Simulation summary

At the r2SCAN level, MgZnSiO4 [Imma] shows a formation energy per atom of -2.62 eV/atom.

At the r2SCAN level, BaO8 [I41/a, No. 88] shows a formation energy per atom of -0.66 eV/atom.